Simulation summary

Cd2HfO4 in Pbam, no. 55 was studied in MACE-MPA-0 (machine-learned potential), where its shear modulus (VRH average) equals 42.68 GPa, its VRH Young's modulus equals 110.0 GPa and its maximum phonon frequency at Γ (simulation cell) equals 630.5 cm^-1.
Within SevenNet-0 (machine-learned potential), Cd3SSeTe in P3m1, no. 156 is found to have a shear modulus (VRH average) of 11.45 GPa, a VRH Young's modulus of 31.40 GPa, a stiffness matrix element C11 of 55.39 GPa, a stiffness matrix element C12 of 34.27 GPa, a stiffness matrix element C13 of 30.30 GPa and a stiffness matrix element C33 of 65.30 GPa.
ordered In0.25Ga0.25Al0.5As0.5Sb0.5 in Pm, no. 6 was studied in LDA, where its shear modulus (VRH average) equals 31.21 GPa, its VRH Young's modulus equals 79.44 GPa, its maximum phonon frequency at Γ (simulation cell) equals 348.6 cm^-1, its Poisson's ratio νH in the Hill approximation equals 0.273, its Vickers hardness (empirical model) equals 4.712 GPa and its aggregate compressional wave velocity VP equals 4.496 km s⁻¹.
Within PET-OMAD-S+D3(BJ) (machine-learned potential), Sb4Se3Te3 in C2/m is found to have a shear modulus (VRH average) of 21.57 GPa, a VRH Young's modulus of 56.32 GPa, a Poisson's ratio νH in the Hill approximation of 0.305, an aggregate compressional wave velocity VP of 3.377 km s⁻¹, a S-wave velocity of the polycrystalline material of 1.788 km s⁻¹ and a Debye temperature derived from elastic moduli of 197.8 K.
Within MACE-MPA-0 (machine-learned potential), Al5P3As2 in R3m is found to have a shear modulus (VRH average) of 40.24 GPa, a VRH Young's modulus of 105.3 GPa, a stiffness matrix element C11 of 154.9 GPa, a stiffness matrix element C12 of 64.67 GPa, a stiffness matrix element C13 of 55.45 GPa and a stiffness matrix element C33 of 166.4 GPa.
PdNiGeSi in Pmc21 was studied in SevenNet-0 (machine-learned potential), where its shear modulus (VRH average) equals 31.95 GPa and its VRH Young's modulus equals 89.54 GPa.
Within PBEsol, CaMgO4 in P2_1/c, no. 14 is found to have a shear modulus (VRH average) of 42.26 GPa, a VRH Young's modulus of 112.7 GPa and a harmonic average of the effective mass of holes over crystal directions of 1.998 m0.
In5AlAs6 in Pmm2 was studied in PBEsol, where its shear modulus (VRH average) equals 27.63 GPa, its VRH Young's modulus equals 71.44 GPa, its maximum phonon frequency at Γ (simulation cell) equals 334.4 cm^-1, its Poisson's ratio νH in the Hill approximation equals 0.293, its Vickers hardness (empirical model) equals 4.173 GPa and its aggregate compressional wave velocity VP equals 4.206 km s⁻¹.
ordered W0.5Mo0.5S0.5TeSe0.5 in Pmn2_1, no. 31 was studied in PET-OMAD-S+D3(BJ) (machine-learned potential), where its shear modulus (VRH average) equals 40.49 GPa, its VRH Young's modulus equals 102.2 GPa, its maximum phonon frequency at Γ (simulation cell) equals 406.4 cm^-1, its mixing enthalpy with respect to Pmn21 WMoSSe3 and Pmn21 WMoSTe3 equals -19.04 meV atom⁻¹ and its Poisson's ratio νH in the Hill approximation equals 0.262.
Zn5S4Te in I-4m2 was studied in PET-OMat-S (machine-learned potential), where its shear modulus (VRH average) equals 29.22 GPa, its VRH Young's modulus equals 75.72 GPa, its stiffness matrix element C11 equals 111.0 GPa, its stiffness matrix element C12 equals 25.79 GPa, its stiffness matrix element C13 equals 49.51 GPa and its stiffness matrix element C33 equals 84.73 GPa.
Within MACE-MPA-0 (machine-learned potential), CoNiCdGe in P4mm is found to have a shear modulus (VRH average) of 49.03 GPa, a VRH Young's modulus of 130.8 GPa, a stiffness matrix element C11 of 190.9 GPa, a stiffness matrix element C12 of 100.2 GPa, a stiffness matrix element C13 of 105.2 GPa and a stiffness matrix element C33 of 176.5 GPa.
Within SevenNet-l3i5 (machine-learned potential), CsAlS2 in C2/c, no. 15 is found to have a shear modulus (VRH average) of 6.04 GPa, a VRH Young's modulus of 15.56 GPa, a maximum phonon frequency at Γ (simulation cell) of 488.0 cm^-1, a Poisson's ratio νH in the Hill approximation of 0.287, an aggregate compressional wave velocity VP of 2.670 km s⁻¹ and a S-wave velocity of the polycrystalline material of 1.458 km s⁻¹.